Calculated properties

Crystal & System & Functional & Remark & Result \\
\hline
gas-phase protolysis Pt(MeCp)(CH3)3 + N2H4 → Pt(NH2NH)(MeCp)(CH3)2 + CH4 & - & transition-state theory with Eckart tunneling on r2SCAN-D4//ωB97X-D3(BJ) & the same calculation in ωB97M-V missed its lab check on rates & log₁₀[k$_∞$(100 °C)/(cm³ molec⁻¹ s⁻¹)] -35.8; log₁₀[k$_∞$(200 °C)/(cm³ molec⁻¹ s⁻¹)] -31.7; log₁₀[k$_∞$(300 °C)/(cm³ molec⁻¹ s⁻¹)] -28.8; log₁₀[k$_∞$(400 °C)/(cm³ molec⁻¹ s⁻¹)] -26.7 \\
gas-phase reaction HCl + cyclo[OSiH2OSiH2OSiH2OSiH2] → HOSiH2OSiH2OSiH2OSiH2Cl & second reactant: a molecular model of a siloxane ring of four Si; surface modeled: silica & transition-state theory with Eckart tunneling on PW6B95-D3(BJ)//ωB97X-D3(BJ) & not checked against measurements; part of the path wasn't followed, so the barrier may be higher & log₁₀[k$_∞$(100 °C)/(cm³ molec⁻¹ s⁻¹)] -24.7; log₁₀[k$_∞$(200 °C)/(cm³ molec⁻¹ s⁻¹)] -22.3; log₁₀[k$_∞$(300 °C)/(cm³ molec⁻¹ s⁻¹)] -20.6; log₁₀[k$_∞$(400 °C)/(cm³ molec⁻¹ s⁻¹)] -19.5 \\
gas-phase reaction MoF6 + cyclo[NHSiH2NHSiH2] → Mo(cyclo[NSiH2NHSiH2])F5 + HF & second reactant: a molecular model of a silazane ring of two Si; surface modeled: silicon nitride & transition-state theory with Eckart tunneling on r2SCAN-D4//ωB97X-D3(BJ) & not checked against measurements; a structure keeps a stray imaginary mode & log₁₀[k$_∞$(100 °C)/(cm³ molec⁻¹ s⁻¹)] -22.8; log₁₀[k$_∞$(200 °C)/(cm³ molec⁻¹ s⁻¹)] -21.1; log₁₀[k$_∞$(300 °C)/(cm³ molec⁻¹ s⁻¹)] -20.0; log₁₀[k$_∞$(400 °C)/(cm³ molec⁻¹ s⁻¹)] -19.2 \\
the gas-phase ligand exchange SiCl(CH3)3 + Si2H6 → SiHCl(CH3)2 + CH3SiH2SiH3 & - & transition-state theory with Eckart tunneling on ωB97M-V//ωB97X-D3(BJ) & not checked against measurements & log₁₀[k$_∞$(100 °C)/(cm³ molec⁻¹ s⁻¹)] -54.2; log₁₀[k$_∞$(200 °C)/(cm³ molec⁻¹ s⁻¹)] -45.9; log₁₀[k$_∞$(300 °C)/(cm³ molec⁻¹ s⁻¹)] -40.5; log₁₀[k$_∞$(400 °C)/(cm³ molec⁻¹ s⁻¹)] -36.7 \\
ligand-exchange pathway from ReCl$_5$ + Si$_2$H$_6$ to ReHCl$_4$ + SiH$_3$SiH$_2$Cl in the gas phase & - & transition-state theory with Eckart tunneling on PBE0-D3(BJ)//ωB97X-D3(BJ) & not checked against measurements; strong spin-orbit coupling is left out & log₁₀[k$_∞$(100 °C)/(cm³ molec⁻¹ s⁻¹)] -19.9; log₁₀[k$_∞$(200 °C)/(cm³ molec⁻¹ s⁻¹)] -18.7; log₁₀[k$_∞$(300 °C)/(cm³ molec⁻¹ s⁻¹)] -17.9; log₁₀[k$_∞$(400 °C)/(cm³ molec⁻¹ s⁻¹)] -17.4 \\
the gas-phase silylation MoF6 + Si2H6 → Mo(SiH3)F5 + SiH3F & - & transition-state theory with Eckart tunneling on PBE0-D3(BJ)//ωB97X-D3(BJ) & not checked against measurements & log₁₀[k$_∞$(100 °C)/(cm³ molec⁻¹ s⁻¹)] -37.5; log₁₀[k$_∞$(200 °C)/(cm³ molec⁻¹ s⁻¹)] -32.7; log₁₀[k$_∞$(300 °C)/(cm³ molec⁻¹ s⁻¹)] -29.4; log₁₀[k$_∞$(400 °C)/(cm³ molec⁻¹ s⁻¹)] -27.2 \\
gas-phase reaction HfCp2Cl2 + B(OH)(OSiH3)2 → Hf(OB(OSiH3)2)Cp2Cl + HCl & second reactant: a molecular model of boron's hydroxyl; surface modeled: silica & transition-state theory with Eckart tunneling on r2SCAN-D4//ωB97X-D3(BJ) & not checked against measurements & log₁₀[k$_∞$(100 °C)/(cm³ molec⁻¹ s⁻¹)] -19.8; log₁₀[k$_∞$(200 °C)/(cm³ molec⁻¹ s⁻¹)] -19.2; log₁₀[k$_∞$(300 °C)/(cm³ molec⁻¹ s⁻¹)] -18.8; log₁₀[k$_∞$(400 °C)/(cm³ molec⁻¹ s⁻¹)] -18.5 \\
Al(CH$_3$)$_3$ + CH$_3$CH(CH$_3$)OH → Al(CH$_3$CH(CH$_3$)O)(CH$_3$)$_2$ + CH$_4$ (protonolysis, gas phase) & - & transition-state theory with Eckart tunneling on PBE0-D3(BJ)//ωB97X-D3(BJ) & the same calculation in ωB97M-V missed its lab check on rates; overstated, as the saddle lies below the reactants & log₁₀[k$_∞$(100 °C)/(cm³ molec⁻¹ s⁻¹)] -11.3; log₁₀[k$_∞$(200 °C)/(cm³ molec⁻¹ s⁻¹)] -12.1; log₁₀[k$_∞$(300 °C)/(cm³ molec⁻¹ s⁻¹)] -12.6; log₁₀[k$_∞$(400 °C)/(cm³ molec⁻¹ s⁻¹)] -12.9 \\
gas-phase reaction Hf(CH3O)(MeCp)2(CH3) + SiH3OH → Hf(OSiH3)(CH3O)(MeCp)(CH3) + MeCpH & second reactant: a molecular model of a lone silanol, in its smallest model; surface modeled: silica; MeCpH: 1-methylcyclopentadiene & transition-state theory with Eckart tunneling on PBE0-D3(BJ)//ωB97X-D3(BJ) & not checked against measurements & log₁₀[k$_∞$(100 °C)/(cm³ molec⁻¹ s⁻¹)] -21.5; log₁₀[k$_∞$(200 °C)/(cm³ molec⁻¹ s⁻¹)] -20.3; log₁₀[k$_∞$(300 °C)/(cm³ molec⁻¹ s⁻¹)] -19.5; log₁₀[k$_∞$(400 °C)/(cm³ molec⁻¹ s⁻¹)] -18.9 \\
gas-phase reaction Si(CH3)3(OCH3) + Si(NH2)4 → Si(CH3)3(NH2) + Si(NH2)3(OCH3) & second reactant: a molecular model of an amino group; surface modeled: silicon nitride & transition-state theory with Eckart tunneling on PW6B95-D3(BJ)//ωB97X-D3(BJ) & not checked against measurements; part of the path wasn't followed, so the barrier may be higher & log₁₀[k$_∞$(100 °C)/(cm³ molec⁻¹ s⁻¹)] -28.1; log₁₀[k$_∞$(200 °C)/(cm³ molec⁻¹ s⁻¹)] -25.7; log₁₀[k$_∞$(300 °C)/(cm³ molec⁻¹ s⁻¹)] -24.1; log₁₀[k$_∞$(400 °C)/(cm³ molec⁻¹ s⁻¹)] -22.9 \\
H + RuF5 → HF + RuF4 (abstraction, gas phase) & - & transition-state theory with Eckart tunneling on PBE0-D3(BJ)//ωB97X-D3(BJ) & not checked against measurements; overstated, as the saddle lies below the reactants & log₁₀[k$_∞$(100 °C)/(cm³ molec⁻¹ s⁻¹)] -8.7; log₁₀[k$_∞$(200 °C)/(cm³ molec⁻¹ s⁻¹)] -8.7; log₁₀[k$_∞$(300 °C)/(cm³ molec⁻¹ s⁻¹)] -8.8; log₁₀[k$_∞$(400 °C)/(cm³ molec⁻¹ s⁻¹)] -8.9 \\
gas-phase reaction HfCl4 + SiH(NH2)3 → HfHCl3 + SiCl(NH2)3 & second reactant: a molecular model of a hydride on nitride; surface modeled: silicon nitride & transition-state theory with Eckart tunneling on PBE0-D3(BJ)//ωB97X-D3(BJ) & not checked against measurements; in ωB97M-V at 300 °C it's limited by the products' separation, so only an upper bound; the pair has a much lower bound form, so the molecule may stay on the site instead; another of the model's groups binds in the highest saddle, which may lie too low; a lower saddle may exist; overstated, as the saddle lies below the reactants; the pair may be trapped as a complex & log₁₀[k$_∞$(100 °C)/(cm³ molec⁻¹ s⁻¹)] -20.5; log₁₀[k$_∞$(200 °C)/(cm³ molec⁻¹ s⁻¹)] -18.0; log₁₀[k$_∞$(300 °C)/(cm³ molec⁻¹ s⁻¹)] -16.3; log₁₀[k$_∞$(400 °C)/(cm³ molec⁻¹ s⁻¹)] -15.6 \\
gas-phase reaction WF$_6$ + CH$_3$OH → W(CH$_3$O)F$_5$ + HF & - & transition-state theory with Eckart tunneling on r2SCAN-D4//ωB97X-D3(BJ) & the same calculation in ωB97M-V missed its lab check on rates & log₁₀[k$_∞$(100 °C)/(cm³ molec⁻¹ s⁻¹)] -20.1; log₁₀[k$_∞$(200 °C)/(cm³ molec⁻¹ s⁻¹)] -18.8; log₁₀[k$_∞$(300 °C)/(cm³ molec⁻¹ s⁻¹)] -17.9; log₁₀[k$_∞$(400 °C)/(cm³ molec⁻¹ s⁻¹)] -17.2 \\
the gas-phase abstraction Ru(cymene)(chd) + H → Ru(cyclo[C(C(CH3)2)CHCHC(CH3)CHCH])(chd) + H2 & chd: 1,3-cyclohexadiene, cymene: p-cymene & transition-state theory with Eckart tunneling on r2SCAN-D4//ωB97X-D3(BJ) & not checked against measurements & log₁₀[k$_∞$(100 °C)/(cm³ molec⁻¹ s⁻¹)] -9.5; log₁₀[k$_∞$(200 °C)/(cm³ molec⁻¹ s⁻¹)] -9.7; log₁₀[k$_∞$(300 °C)/(cm³ molec⁻¹ s⁻¹)] -9.8; log₁₀[k$_∞$(400 °C)/(cm³ molec⁻¹ s⁻¹)] -9.8 \\
gas-phase addition of CH$_3$OH to WOF$_4$ to form W(CH$_3$O)(OH)F$_4$ & - & transition-state theory with Eckart tunneling on ωB97M-V//ωB97X-D3(BJ) (ωB97X-V for some structures) & not checked against measurements; may be far slower at low pressure & log₁₀[k$_∞$(100 °C)/(cm³ molec⁻¹ s⁻¹)] -20.6; log₁₀[k$_∞$(200 °C)/(cm³ molec⁻¹ s⁻¹)] -19.4; log₁₀[k$_∞$(300 °C)/(cm³ molec⁻¹ s⁻¹)] -18.5; log₁₀[k$_∞$(400 °C)/(cm³ molec⁻¹ s⁻¹)] -17.8 \\
gas-phase conversion of SiCl(CH$_3$)$_3$ to CH$_3$Si(CH$_3$)$_2$SiH$_3$ via silylation by SiH$_4$ with release of HCl & - & transition-state theory with Eckart tunneling on r2SCAN-D4//ωB97X-D3(BJ) & not checked against measurements & log₁₀[k$_∞$(100 °C)/(cm³ molec⁻¹ s⁻¹)] -44.5; log₁₀[k$_∞$(200 °C)/(cm³ molec⁻¹ s⁻¹)] -37.7; log₁₀[k$_∞$(300 °C)/(cm³ molec⁻¹ s⁻¹)] -33.2; log₁₀[k$_∞$(400 °C)/(cm³ molec⁻¹ s⁻¹)] -30.1 \\
gas-phase ligand exchange Zn(CH3)2 + Zn(C2H5)2 → Zn(C2H5)(CH3) + Zn(C2H5)(CH3) & - & transition-state theory with Eckart tunneling on PW6B95-D3(BJ)//ωB97X-D3(BJ) & not checked against measurements & log₁₀[k$_∞$(100 °C)/(cm³ molec⁻¹ s⁻¹)] -17.1; log₁₀[k$_∞$(200 °C)/(cm³ molec⁻¹ s⁻¹)] -16.6; log₁₀[k$_∞$(300 °C)/(cm³ molec⁻¹ s⁻¹)] -16.2; log₁₀[k$_∞$(400 °C)/(cm³ molec⁻¹ s⁻¹)] -15.9 \\
gas-phase conversion of BBr$_3$ to BBr$_2$SiH$_3$ via silylation by SiH$_4$ with release of HBr & - & transition-state theory with Eckart tunneling on ωB97M-V//ωB97X-D3(BJ) & not checked against measurements & log₁₀[k$_∞$(100 °C)/(cm³ molec⁻¹ s⁻¹)] -34.8; log₁₀[k$_∞$(200 °C)/(cm³ molec⁻¹ s⁻¹)] -30.1; log₁₀[k$_∞$(300 °C)/(cm³ molec⁻¹ s⁻¹)] -27.0; log₁₀[k$_∞$(400 °C)/(cm³ molec⁻¹ s⁻¹)] -24.8 \\
ligand-exchange pathway from MoO$_2$Br$_2$ + SiH$_2$Cl$_2$ to MoO$_2$BrCl + SiH$_2$BrCl in the gas phase & - & transition-state theory with Eckart tunneling on r2SCAN-D4//ωB97X-D3(BJ) & not checked against measurements & log₁₀[k$_∞$(100 °C)/(cm³ molec⁻¹ s⁻¹)] -30.2; log₁₀[k$_∞$(200 °C)/(cm³ molec⁻¹ s⁻¹)] -27.0; log₁₀[k$_∞$(300 °C)/(cm³ molec⁻¹ s⁻¹)] -24.9; log₁₀[k$_∞$(400 °C)/(cm³ molec⁻¹ s⁻¹)] -23.4 \\
the gas-phase abstraction RuCl2(CO)3 + H → RuCl(CO)3 + HCl & - & transition-state theory with Eckart tunneling on ωB97M-V//ωB97X-D3(BJ) & not checked against measurements; in ωB97M-V at 300 °C it's limited by collisions, so only an upper bound; overstated, as the saddle lies below the reactants & log₁₀[k$_∞$(100 °C)/(cm³ molec⁻¹ s⁻¹)] -8.7; log₁₀[k$_∞$(200 °C)/(cm³ molec⁻¹ s⁻¹)] -8.6; log₁₀[k$_∞$(300 °C)/(cm³ molec⁻¹ s⁻¹)] -8.6; log₁₀[k$_∞$(400 °C)/(cm³ molec⁻¹ s⁻¹)] -8.5 \\
gas-phase protolysis Rh(acac)(cod) + HCOOH → Rh(HCOO)(cod) + Hacac & Hacac: acetylacetone (enol), acac: acetylacetonate, cod: 1,5-cyclooctadiene & transition-state theory with Eckart tunneling on PBE0-D3(BJ)//ωB97X-D3(BJ) & the same calculation in ωB97M-V missed its lab check on rates; overstated, as the saddle lies below the reactants & log₁₀[k$_∞$(100 °C)/(cm³ molec⁻¹ s⁻¹)] -14.0; log₁₀[k$_∞$(200 °C)/(cm³ molec⁻¹ s⁻¹)] -13.7; log₁₀[k$_∞$(300 °C)/(cm³ molec⁻¹ s⁻¹)] -13.9; log₁₀[k$_∞$(400 °C)/(cm³ molec⁻¹ s⁻¹)] -14.0 \\
formation of PtHCl2I(CO)2 from PtCl2(CO)2 and HI by gas-phase oxidative addition & - & transition-state theory with Eckart tunneling on CCSD(T)//ωB97X-D3(BJ) & the same calculation in ωB97M-V missed its lab check on rates; may be far slower at low pressure; its basis overbinds saddles with such heavy atoms, so the barrier is probably too low & log₁₀[k$_∞$(100 °C)/(cm³ molec⁻¹ s⁻¹)] -28.4; log₁₀[k$_∞$(200 °C)/(cm³ molec⁻¹ s⁻¹)] -25.2; log₁₀[k$_∞$(300 °C)/(cm³ molec⁻¹ s⁻¹)] -23.0; log₁₀[k$_∞$(400 °C)/(cm³ molec⁻¹ s⁻¹)] -21.5 \\
gas-phase addition of N$_2$H$_4$ to VOCl$_3$ to form V(NH$_2$NH)(OH)Cl$_3$ & - & transition-state theory with Eckart tunneling on r2SCAN-D4//ωB97X-D3(BJ) & not checked against measurements; may be far slower at low pressure & log₁₀[k$_∞$(100 °C)/(cm³ molec⁻¹ s⁻¹)] -23.3; log₁₀[k$_∞$(200 °C)/(cm³ molec⁻¹ s⁻¹)] -21.7; log₁₀[k$_∞$(300 °C)/(cm³ molec⁻¹ s⁻¹)] -20.6; log₁₀[k$_∞$(400 °C)/(cm³ molec⁻¹ s⁻¹)] -19.7 \\
ligand-exchange pathway from Hf(CH$_3$O)$_4$ + AlH$_3$ to HfH(CH$_3$O)$_3$ + AlH$_2$(CH$_3$O) in the gas phase & - & transition-state theory with Eckart tunneling on ωB97M-V//ωB97X-D3(BJ) & not checked against measurements; in ωB97M-V at 300 °C it's limited by the products' separation, so only an upper bound; overstated, as the saddle lies below the reactants; the pair may be trapped as a complex & log₁₀[k$_∞$(100 °C)/(cm³ molec⁻¹ s⁻¹)] -10.7; log₁₀[k$_∞$(200 °C)/(cm³ molec⁻¹ s⁻¹)] -10.0; log₁₀[k$_∞$(300 °C)/(cm³ molec⁻¹ s⁻¹)] -9.6; log₁₀[k$_∞$(400 °C)/(cm³ molec⁻¹ s⁻¹)] -9.4 \\
oxidative addition reaction MoCl$_4$ + H$_2$O → MoH(OH)Cl$_4$ in the gas phase & - & transition-state theory with Eckart tunneling on PW6B95-D3(BJ)//ωB97X-D3(BJ) & the same calculation in ωB97M-V missed its lab check on rates; needs a change of spin, so may be far slower; may be far slower at low pressure & log10 k$_{HPL}$ (singlet pathway, T = 100 °C, k in cm³/molecule/s) -42.7; log10 k$_{HPL}$ (singlet pathway, T = 200 °C, k in cm³/molecule/s) -36.5; log10 k$_{HPL}$ (singlet pathway, T = 300 °C, k in cm³/molecule/s) -32.5; log10 k$_{HPL}$ (singlet pathway, T = 400 °C, k in cm³/molecule/s) -29.6 \\
gas-phase protolysis Rh(C2H4)2(acac) + HCl → Rh(C2H4)2Cl + Hacac & Hacac: acetylacetone (enol), acac: acetylacetonate & transition-state theory with Eckart tunneling on PW6B95-D3(BJ)//ωB97X-D3(BJ) & the same calculation in ωB97M-V missed its lab check on rates & log₁₀[k$_∞$(100 °C)/(cm³ molec⁻¹ s⁻¹)] -17.0; log₁₀[k$_∞$(200 °C)/(cm³ molec⁻¹ s⁻¹)] -16.2; log₁₀[k$_∞$(300 °C)/(cm³ molec⁻¹ s⁻¹)] -15.6; log₁₀[k$_∞$(400 °C)/(cm³ molec⁻¹ s⁻¹)] -15.2 \\
vapor-phase conversion of NbI$_5$ and CH$_3$ into NbI$_4$ and CH$_3$I by an abstraction mechanism & - & transition-state theory with Eckart tunneling on ωB97M-V//ωB97X-D3(BJ) & not checked against measurements; overstated, as the saddle lies below the reactants & log₁₀[k$_∞$(100 °C)/(cm³ molec⁻¹ s⁻¹)] -12.2; log₁₀[k$_∞$(200 °C)/(cm³ molec⁻¹ s⁻¹)] -12.1; log₁₀[k$_∞$(300 °C)/(cm³ molec⁻¹ s⁻¹)] -12.1; log₁₀[k$_∞$(400 °C)/(cm³ molec⁻¹ s⁻¹)] -12.0 \\
gas-phase protolysis Ir(EtCp)(chd) + HI → Ir(chd)I + EtCpH & EtCpH: 1-ethylcyclopentadiene, chd: 1,3-cyclohexadiene & transition-state theory with Eckart tunneling on ωB97M-V//ωB97X-D3(BJ) & this method missed its lab check on rates & log₁₀[k$_∞$(100 °C)/(cm³ molec⁻¹ s⁻¹)] -25.8; log₁₀[k$_∞$(200 °C)/(cm³ molec⁻¹ s⁻¹)] -23.3; log₁₀[k$_∞$(300 °C)/(cm³ molec⁻¹ s⁻¹)] -21.7; log₁₀[k$_∞$(400 °C)/(cm³ molec⁻¹ s⁻¹)] -20.5 \\
the gas-phase reaction SiCl3(CH2CH2CH3) + Si(OH)(NH2)3 → Si(NH2)3(OSiCl2(CH2CH2CH3)) + HCl & second reactant: a molecular model of a silanol on nitride; surface modeled: silicon nitride & transition-state theory with Eckart tunneling on ωB97M-V//ωB97X-D3(BJ) & not checked against measurements; part of the path wasn't followed, so the barrier may be higher & log₁₀[k$_∞$(100 °C)/(cm³ molec⁻¹ s⁻¹)] -21.6; log₁₀[k$_∞$(200 °C)/(cm³ molec⁻¹ s⁻¹)] -20.5; log₁₀[k$_∞$(300 °C)/(cm³ molec⁻¹ s⁻¹)] -19.8; log₁₀[k$_∞$(400 °C)/(cm³ molec⁻¹ s⁻¹)] -19.2 \\
the gas-phase ligand exchange BF3 + BCl3 → BClF2 + BCl2F & - & transition-state theory with Eckart tunneling on PW6B95-D3(BJ)//ωB97X-D3(BJ) & not checked against measurements & log₁₀[k$_∞$(100 °C)/(cm³ molec⁻¹ s⁻¹)] -23.6; log₁₀[k$_∞$(200 °C)/(cm³ molec⁻¹ s⁻¹)] -21.6; log₁₀[k$_∞$(300 °C)/(cm³ molec⁻¹ s⁻¹)] -20.3; log₁₀[k$_∞$(400 °C)/(cm³ molec⁻¹ s⁻¹)] -19.3 \\
the gas-phase protolysis RuCp2 + HI → RuCpI + CpH & - & transition-state theory with Eckart tunneling on PW6B95-D3(BJ)//ωB97X-D3(BJ) & the same calculation in ωB97M-V missed its lab check on rates & log₁₀[k$_∞$(100 °C)/(cm³ molec⁻¹ s⁻¹)] -29.7; log₁₀[k$_∞$(200 °C)/(cm³ molec⁻¹ s⁻¹)] -25.8; log₁₀[k$_∞$(300 °C)/(cm³ molec⁻¹ s⁻¹)] -23.5; log₁₀[k$_∞$(400 °C)/(cm³ molec⁻¹ s⁻¹)] -21.9 \\
oxidative addition reaction RhCl(CO)$_2$ + HI → RhHClI(CO)$_2$ in the gas phase & - & transition-state theory with Eckart tunneling on CCSD(T)//ωB97X-D3(BJ) & the same calculation in ωB97M-V missed its lab check on rates; in ωB97M-V at 300 °C it's limited by collisions, so only an upper bound; overstated, as the saddle lies below the reactants; may be far slower at low pressure; its basis overbinds saddles with such heavy atoms, so the barrier is probably too low & log₁₀[k$_∞$(100 °C)/(cm³ molec⁻¹ s⁻¹)] -9.6; log₁₀[k$_∞$(200 °C)/(cm³ molec⁻¹ s⁻¹)] -9.5; log₁₀[k$_∞$(300 °C)/(cm³ molec⁻¹ s⁻¹)] -9.5; log₁₀[k$_∞$(400 °C)/(cm³ molec⁻¹ s⁻¹)] -9.6 \\